Computed values

DD-r2SCAN run on m-hafnium dioxide, Te_O, O site, CN = 4 (Hf), d_avg = 2.20 Å, M = 1 μB (q = +5), 0 μB (q = +4), metastable at q = +5 (remark: it has rearranged away from the named sites; one charge is never the lowest (negative U); an unsure charge correction; such values missed their lab check) finished: relaxation energy (charge +5, from the geometry of charge +4) = 0.95 eV, Huang Rhys factor (charge +5, from the geometry of charge +4) = 33, effective phonon energy (charge +5, along the +5/+4 configuration coordinate) = 23 meV, relaxation energy (charge +4, from the geometry of charge +5) = 1.18 eV, Huang Rhys factor (charge +4, from the geometry of charge +5) = 41, effective phonon energy (charge +4, along the +5/+4 configuration coordinate) = 24 meV